Calculated properties

Compound  Space group  Functional  Paramagnetic Curie temperature θp [K]
Na₂Co(HPO₃)₂  P2₁2₁2₁  r²SCAN+U  -13
Ca₃Mn(SO₄)₂(OH)₆·3H₂O  P6₃/mmc  r²SCAN+U  -2.0
TlCdMoF7  Cmcm  r²SCAN+U  0.14
Mg5MnSe6  C2/m  DFT (r2SCAN)  -39